DFT results

We ran GGA-PBE on a (100) slab of Co-Ni-Al compound CoNiAl2 (Pmma) (8.1 Å film) and found that its N(E) within ~0.2 eV of E_F is 0.470 states/eV per atom.
We ran r2SCAN+D3(BJ)+SOC on thorium ruthenium germanide (ThRu2Ge2) (I4/mmm) and found that its N(E) within ~0.2 eV of E_F is 0.445 states/eV per atom.